{"compound": "Zr2RuPt3Si4", "space_group": "P-4m2", "system": "Nb substituting for Zr, 1 in 8", "method": "HSE06 hybrid DFT", "DOS within ~0.4 eV of E_F [states/eV per atom]": 0.226}